{"compound": "freestanding Hf0.5Zr0.5O2 membrane with (110) faces and 8 cation layers, derived from the monoclinic P21/c polymorph", "system": "Hf and Zr in alternate planes, at +1.5% biaxial strain, bare", "method": "r2SCAN+rVV10", "remark": "not checked against measurements", "effective CN in cation plane 1, counted from the surface of higher vacuum energy": 5.3, "effective CN in cation plane 2, counted from the surface of higher vacuum energy": 6.4, "effective CN in cation plane 3, counted from the surface of higher vacuum energy": 6.6, "effective CN in cation plane 4, counted from the surface of higher vacuum energy": 6.7, "effective CN in cation plane 5, counted from the surface of higher vacuum energy": 6.7, "effective CN in cation plane 6, counted from the surface of higher vacuum energy": 6.6}
{"compound": "monoclinic HfO2", "space_group": "#14", "system": "Fe_Hf, charge -2, spin 2, about C1 symmetry, nucleus: Hf with 7 O at 1.96 to 2.29 Å, 3.85 Å from the atom with the most spin", "method": "HSE", "remark": "hardly checked against measurements for such a metal; the isotropic part lacks core polarization", "Hf-177 isotropic HFCC [MHz]": 2.64, "b(¹⁷⁷Hf) in A∥ = a + 2b [MHz]": 0.14}
{"compound": "pair of neutral He and Kr atoms in vacuum", "system": "lowest electronic state found, head-on collision, by centre-of-mass energy", "method": "scalar-relativistic CCSD(T)", "remark": "the same calculation in r2SCAN missed its lab check on noble gases' repulsion below 80 eV; less sure, as one determinant describes the pair poorly", "minimum internuclear distance at a collision energy of 30 eV [angstrom]": 0.948}
{"compound": "gas-phase dissociation GaH3(py) → GaH3 + pyridine", "system": "py: pyridine", "method": "CCSD(T)//ωB97X-D3(BJ)", "remark": "not checked against measurements", "bond dissociation energy at 0 K [eV]": 0.99}
{"compound": "gaseous GaF2", "system": "name: gallium difluoride", "method": "ωB97X-D3(BJ)", "Ga Hirshfeld charge [e]": 0.60, "Hirshfeld charge per F atom [e]": -0.30, "Hirshfeld spin density on Ga": 0.78, "Hirshfeld ρs per F atom": 0.11}
{"compound": "wurtzite-structure AlN alloyed with Sc at 16.7% cation-site occupancy, Sc atoms filling entire columns along c", "system": "stress-free, Al40Sc8N48 cell", "method": "GGA-PBEsol", "κ⊥ (static, perpendicular to c, fixed strain)": 9.21, "static dielectric tensor component ε33 at fixed strain": 11.70}
{"compound": "the reaction HMe-amd* → Me-amd* + H* on Al/Co-terminated CoAl(110)", "system": "HMe-amd: N,N'-dimethylacetamidine, Me-amd: N,N'-dimethylacetamidinate", "method": "harmonic transition-state theory on rev-vdW-DF2", "remark": "this method missed its lab check on barriers", "log10(kf/s⁻¹) at 200 °C": 8.0, "log10(kf/s⁻¹) at 300 °C": 9.1, "log10(kf/s⁻¹) at 400 °C": 9.9, "lg(k_rev/s⁻¹) at 300 °C, site-normalised, unit coverages": 1.0, "log10 of the reactive sticking coefficient at 300 °C": 0.0}
{"compound": "dissociative attachment process e + TaF3Cl2 → Cl⁻ + TaF3Cl in the gas phase", "method": "PBE0-D3(BJ)//ωB97X-D3(BJ)", "remark": "not checked against measurements", "thermochemical threshold at 0 K [eV]": 0.63}
{"compound": "amorphous In-Ga-Zn oxide (In:Ga:Zn = 3:1:1)", "system": "O atom (bonded to 3 In; 3.01 Å from the defect) at an O vacancy holding two H (charge 0; as two H on metals; the missing O was bonded to 3 In; nearest metals In at 2.0 Å, In at 2.2 Å, In at 2.5 Å, Zn at 2.6 Å and In at 3.6 Å)", "method": "HSE06 on r2SCAN geometries", "remark": "such values missed their lab check; a learned potential made the glass", "nuclear quadrupole coupling constant C_Q of ¹⁷O [MHz]": 5.15}
{"compound": "Ir/Ta(110), single adatom at a close-packed step", "method": "r2SCAN+rVV10", "remark": "this method missed its lab check on metal adatoms; the program warned about an electronic state; the slab's magnetism may be an artefact", "atomic adsorption energy at the ascending step edge, relative to the free atom (negative if bound) [eV]": -8.968}
{"compound": "Sn(NMe2)4 adsorbed on bare monoclinic ZrO2(-111)", "system": "coverage 0.75 per nm², intact", "method": "r2SCAN+rVV10", "q_ads (Bader, net) [e]": 0.05, "vacuum level shift ΔE_vac due to adsorption [eV]": -0.31}
{"compound": "(103) twin boundary of C54-structured TiSi2", "system": "with a the shortest axis and c the longest", "method": "r²SCAN", "closest Si-Si approach [angstrom]": 2.47, "shortest Si-Ti contact [angstrom]": 2.50, "closest Ti-Ti approach [angstrom]": 2.66}
{"compound": "SiFI2_ads → SiFI_ads + I_ads on silicon-terminated CoSi2(111)", "method": "harmonic transition-state theory on rev-vdW-DF2", "remark": "this method missed its lab check on barriers", "log10(kf/s⁻¹) at 200 °C": 12.1, "log10(kf/s⁻¹) at 300 °C": 12.1, "log10(kf/s⁻¹) at 400 °C": 12.1, "lg(k_rev/s⁻¹) at 300 °C, site-normalised, unit coverages": 8.9}
{"compound": "polar o-phase of ZrO2 (Pca2_1) with Si substituting 3.12% of the cations and 3.12% of the O sites left vacant without charge compensation", "system": "stress-free, one quasi-random Zr31SiO62 cell, uniform polarization reversal with oxygen crossing the cation planes, through Pbcm", "method": "r²SCAN", "remark": "not checked against measurements", "ferroelectric switching energy barrier [meV per formula unit]": 141.8, "energy offset of the reversed-polarization state from the starting state, without dopant migration [meV per formula unit]": 14.4, "half of the polarisation reversal 2P_s along the c-axis [μC/cm2]": 72.1}
{"compound": "dissociative ionization of gaseous SbClBr2 into SbBr2 + Cl⁺ + 2 e⁻ by electron impact", "method": "ωB97M-V//ωB97X-D3(BJ)", "remark": "not checked against measurements", "thermochemical threshold at 0 K [eV]": 16.26}
{"compound": "homonuclear pair of neutral scandium atoms in isolation", "system": "lowest electronic state found, head-on collision, by centre-of-mass energy", "method": "scalar-relativistic r2SCAN", "remark": "not checked against measurements", "minimum internuclear distance at a collision energy of 1 eV [angstrom]": 1.794, "minimum internuclear distance at a collision energy of 3 eV [angstrom]": 1.667, "minimum internuclear distance at a collision energy of 10 eV [angstrom]": 1.459, "minimum internuclear distance at a collision energy of 30 eV [angstrom]": 1.222, "minimum internuclear distance at a collision energy of 100 eV [angstrom]": 0.939, "minimum internuclear distance at a collision energy of 300 eV [angstrom]": 0.711}
{"compound": "orthorhombic Ni5Al3", "space_group": "#65", "system": "Ni_Al, the 4j Al site, with the a axis shorter than b", "method": "PBEsol + defect scattering theory", "remark": "not checked against measurements", "isotropic average of the dilute-limit defect resistivity per at.% [μΩ cm per at.%]": 9.90}
{"compound": "amorphous SiO2 surface with OH at an areal density of 4.1 nm⁻²", "system": "C atom (in a molecule with no bond to the surface; bonded to 2 H, N and C; one of 4 alike) of intact adsorbed Zr(NEtMe)4, coverage 0.69 per nm²", "method": "r2SCAN+rVV10", "remark": "one small patch, and a learned potential made the glass; the surface is metastable, as it has a lower form; at best metastable, as a reacted form is lower", "interatomic distance between bonded C and H atoms [angstrom]": 1.10, "interatomic distance between bonded C and N atoms [angstrom]": 1.47, "C–C bond length [angstrom]": 1.52, "height z (z = 0 at the top heavy atom of the adsorbate-free surface) [angstrom]": 0.0}
{"compound": "OSG (SiCOH) with one methyl group per three Si atoms (modeled as Si30C10O55H30)", "system": "reaction Si-O + H2 → Si-H + H-O of one molecule with one Si-O bond, at the bond with the lowest transition state found", "method": "PBE0-D3(BJ) on r2SCAN+rVV10 geometries", "remark": "barely checked against measurements; the glass is a bond-switching model; probably about 0.2 eV too low, to judge by coupled cluster on molecules", "Ea (from the molecule's lowest state next to the bond) [eV]": 2.17}
{"compound": "gaseous W(C2Me2)(CO)4", "system": "name: (2-butyne)tetracarbonyltungsten", "method": "ωB97M-V//ωB97X-D3(BJ)", "energy of the relaxed cation relative to the cation at the neutral geometry [eV]": -0.27, "anion relaxation energy (E_relaxed − E_neutral geometry) [eV]": -0.31}
{"compound": "pair of neutral Pd and Pt atoms in vacuum", "system": "lowest electronic state found, relative to the separate atoms", "method": "scalar-relativistic MP2", "remark": "not checked against measurements", "interaction energy at a separation of 0.4 Å [eV]": 8028.6, "interaction energy at a separation of 1 Å [eV]": 265.3}
{"compound": "NbCl5 + Al(CH3)3 → Nb(CH3)Cl4 + Al(CH3)2Cl (gas-phase ligand exchange)", "method": "PW6B95-D3(BJ)//ωB97X-D3(BJ)", "remark": "not checked against measurements", "ΔH of reaction at 298 K [kJ mol⁻¹]": -51.4}
{"compound": "acetylacetone (enol) adsorbed on Si(100)-(2×1), with one H on each dimer atom", "system": "coverage 0.85 per nm², reacted: C5H9O2 (with H from the surface, on Si)", "method": "ωB97M-V//r2SCAN+rVV10", "remark": "not checked against measurements; other products may be lower", "adsorption energy with surface reaction, referenced to the gas-phase molecule (exothermic negative) [eV]": -1.41}
{"compound": "nonpolar orthorhombic Pbcn HfO2 co-doped with 3.12 cat.% Al and 3.12 cat.% Gd and charge-compensated by vacancies on 1.56% of the oxygen sites", "system": "stress-free, one quasi-random Hf30AlGdO63 cell", "method": "HSE06 on r2SCAN+rVV10 geometries", "remark": "not checked against measurements", "energy relative to the polar o-phase (Pca2_1) [meV per formula unit]": 4.9}
{"compound": "wurtzite-structure GaN containing 12.5 at.% beryllium and 12.5 at.% hafnium relative to total cations", "system": "stress-free, one quasi-random Ga36Be6Hf6N48 cell", "method": "r2SCAN+rVV10", "average Born dynamical charge of N transverse to the c axis [e]": -2.67, "mean Z*∥(N), parallel to c [e]": -2.87}
{"compound": "the reaction IrH(PF3)4(g) + 1/2 Si2Cl6(g) + H2(g) → IrSi(s) + 4 PF3(g) + 3 HCl(g)", "method": "optB88-vdW//rev-vdW-DF2", "remark": "this method missed its lab check, putting depositions too far uphill", "electronic contribution to the reaction energy [eV]": 3.04, "ΔG_rxn (200 °C, each gas at 1 bar) [eV]": -0.59, "ΔG_rxn (300 °C, each gas at 1 bar) [eV]": -1.28, "ΔG_rxn (400 °C, each gas at 1 bar) [eV]": -1.96}
{"compound": "orthorhombic LaPt", "space_group": "#63", "method": "r²SCAN", "remark": "not checked against measurements", "Pt d contribution to the projected density of states at the Fermi level [%]": 8}
{"compound": "InGaZnO4 in the amorphous phase", "system": "metal with the most spin at an O vacancy (charge +1)", "method": "HSE06 on r2SCAN geometries", "remark": "not checked against measurements; a learned potential made the glass; this method's Ga and In couplings were 30 to 70% too small in two measured radicals; the isotropic part lacks core polarization; such forms are almost never the stable ones; most sites may ionize in a larger cell; some sites ionize in HSE06", "isotropic ¹¹⁵In hyperfine coupling (mean over 24 sites where that is In) [MHz]": 3191, "minimum ¹¹⁵In a_iso across the 24 sites where that metal is indium [MHz]": 1150, "A_iso(¹¹⁵In) (max. of 24 sites where that metal is In) [MHz]": 5236, "scatter (1σ) of the isotropic ¹¹⁵In hyperfine coupling (over 24 sites where that is In) [MHz]": 1141, "isotropic ¹¹⁵In hyperfine coupling (mean over the 16 sites where it's bonded to 4 O) [MHz]": 3532, "isotropic ¹¹⁵In hyperfine coupling (mean over the 8 sites where it's bonded to 5 O) [MHz]": 2509}
{"compound": "reaction H2* → 2 H* on Al-terminated θ-CuAl2(001) precovered with 15.7 Al per nm²", "system": "1.46 nm² cell", "method": "rev-vdW-DF2", "remark": "not checked against measurements; a stray imaginary mode, so a lower structure may lie near", "reaction energy E_rxn, non-interacting separate adsorbates [eV]": -0.11}
{"compound": "reaction Al(CH3)2(Cp)* → Al(CH3)2* + (Cp)* on Al/Ir-terminated IrAl(110)", "method": "optB88-vdW//rev-vdW-DF2", "remark": "this method puts whole depositions too far uphill", "reaction energy E_rxn, non-interacting separate adsorbates [eV]": 0.19}
{"compound": "amorphous indium gallium oxide with an atomic In:Ga ratio of 1:2", "system": "O atom (bonded to 1 In and 2 Ga; 3.76 Å from the defect) at interstitial H (charge +1; as a hydroxyl; nearest metals Ga at 2.3 Å, In at 2.5 Å, In at 2.5 Å, Ga at 2.7 Å and Ga at 2.9 Å)", "method": "r²SCAN", "remark": "such values missed their lab check; a learned potential made the glass", "nuclear quadrupole coupling constant C_Q of ¹⁷O [MHz]": 6.59, "EFG asymmetry parameter η": 0.26}
{"compound": "the gas-phase dissociative electron attachment e⁻ + WH2Cl2 → WHCl2 + H⁻", "method": "ωB97M-V//ωB97X-D3(BJ)", "remark": "not checked against measurements", "thermochemical threshold at 0 K [eV]": 2.16}